DFT results

With HSE06, we obtain for CaIrRhO6 (P312) a DOS within ~0.2 eV of E_F of 0.216 states/eV per atom, a spin polarization near E_F of -100 % and a max. atomic spin moment m_s of 1.193 μB.
With rVV10, we obtain for ordered Sn0.75Ge0.25S0.5Se1.5 (P3m1) (+2.4% uniaxial strain along [1-100]) a volume of 25 Å3/atom.
With r2SCAN+D3(BJ), we obtain for Cd3SnSe4 (I-42m) (-2% uniaxial strain along [100]) a volume of 31 Å3/atom.
Calculations on Zr3V2Zn (P4/mmm) with LDA (remark: not the ground state; doubtful) yield a volume of 17 Å3/atom.
Calculations on ZrFeRhGa (F-43m) (at 12 GPa) with PET-OMAD-S (machine-learned potential) yield a volume of 13 Å3/atom.
With PBEsol, we obtain for ordered In0.2Al0.8P (R3m) (remark: without LO-TO splitting) a highest-frequency Γ mode without LO–TO splitting of 465 cm^-1.
Calculations on YHf2N3 (P-3m1) (+1% uniaxial strain along [0001]) with SevenNet-0 (machine-learned potential) yield an energy difference ΔE with respect to the unstrained lattice of 0.842 meV per atom and a uniaxial stress (tension positive) of 2.183 GPa.
Calculations on ScSbO3 (R3m) with r²SCAN (remark: doubtful) yield an orientationally averaged effective hole mass (harmonic average) of 1.730 m0.
Calculations on W2CSi (Pmm2) with HSE12+SOC yield a DOS within ~0.2 eV of E_F of 0.309 states/eV per atom and a mean carrier speed at the Fermi energy of 5.003 10⁵ m/s.
Calculations on HfNbMoN3 (P312) with BEEF-vdW yield a DOS within ~0.4 eV of E_F of 0.254 states/eV per atom.
Calculations on Sr3CaH8 (I4/mmm) with HSE12s yield a Debye temperature from elastic constants of 422.1 K.
Calculations on NbZr2TiN4 (Pmm2) with HSE06 yield a DOS within ~0.2 eV of E_F of 0.319 states/eV per atom.
Calculations on ordered PdIn0.5Al0.5 (P63/mmc) with HSE06 (remark: doubtful: it includes the strain energy of another functional's geometry) yield a ΔE relative to P4/mmm of 58.98 meV per atom.
With r²SCAN, we obtain for Zn2HgS3 (I212121) (remark: doubtful) an orientationally averaged effective hole mass (harmonic average) of 0.409 m0.
Calculations on Nb5V (C2/m) with HSE06 yield a formation energy of 0.0 eV per atom.
Calculations on VSiSb (P4/nmm) with PET-MAD-S 1.6 (machine-learned potential) yield a modulus of rigidity (Hill average) of 103.2 GPa, a polycrystalline Young's modulus (Hill) of 247.8 GPa, an elastic stiffness constant C11 of 251.8 GPa, an elastic stiffness constant C12 of 106.2 GPa, an elastic stiffness constant C13 of 72.17 GPa and an elastic stiffness constant C33 of 239.8 GPa.
With HSE06, we obtain for Ni2CuGa4 (I4/mmm) an incompressibility of 130 GPa.
Measurements on unstrained KNbO3 (orthorhombic, Amm2) find a density of 4.621 g/cm³ (single crystal). With r²SCAN, we obtain for rhombohedral potassium niobium oxide (R3m) (+1.6% biaxial strain in the (11-20) plane) a c lattice constant of 7.097 Å, a crystal density of 4.492 g/cm³, a mean NN distance of 2.060 Å, a smallest first-neighbour distance of potassium of 2.767 Å, a d_max from K to its first coordination shell of 2.986 Å and a strain component in the direction normal to (11-20) of -0.924 %.
Calculations on ordered PbSnSe0.5S0.5Te (P2/m) with LDA yield a highest Γ-point phonon frequency of the simulation cell of 172.8 cm^-1.
With r²SCAN, we obtain for Cu2TlAlS4 (I-42m) (remark: without LO-TO splitting) a highest-frequency Γ mode without LO–TO splitting of 453 cm^-1.
Calculations on Mg4Co (I4/m) with r²SCAN yield a formation energy of 0.1 eV per atom.
With PBEsol, we obtain for BeZnSe2 (R3m) (+3% uniaxial strain along [0001], other dimensions held) an energy difference ΔE with respect to the unstrained lattice of 7.083 meV per atom and a uniaxial stress (tension positive) of 4.122 GPa.
With PBEsol, we obtain for FrPdO2 (Cmcm) a lowest Γ-point phonon frequency excluding acoustic modes (imaginary reported as negative) of 41.87 cm^-1.
Calculations on Mn4Fe3Ni (P4/mmm) with MACE-MPA-0 (machine-learned potential) yield an incompressibility of 122 GPa.
Calculations on ScMo5 (Cmmm) with rSCAN yield a calculated electronic band gap of 0.0 eV.
With LAK, we obtain for ordered CaSnAs0.5P0.5 (P4mm) a DOS within ~0.2 eV of E_F of 0.223 states/eV per atom.
Calculations on Hf2Rh (P-3m1) with HSE06 yield a volume of 18 Å3/atom.
With vdW-DF2, we obtain for YTeBr (P4/nmm) a formation energy of -1.6 eV per atom.
With PBEsol, we obtain for ScInGa2N4 (I-4) a formation energy of -0.7 eV per atom.
Calculations on Ba2Bi2O7 (Imma) with SevenNet-l3i5 (machine-learned potential) (remark: without LO-TO splitting) yield a highest-frequency Γ mode without LO–TO splitting of 584 cm^-1.
With PBEsol, we obtain for CuZr2N (R-3m) a direction-averaged ρλ of 18.50 10⁻¹⁶ Ω m², a ρλ figure of merit for basal-plane transport of 17.38 10⁻¹⁶ Ω m², a ρ_0 × λ (∥ c) of 21.25 10⁻¹⁶ Ω m², a Poisson's ratio (Voigt–Reuss–Hill average) of 0.266, a longitudinal wave speed c_L in a polycrystal of 6.145 km/s and a polycrystalline shear wave velocity of 3.469 km/s.
Calculations on ordered Cd0.5Hg0.5Se (Cm) with LDA yield a volume of 27 Å3/atom.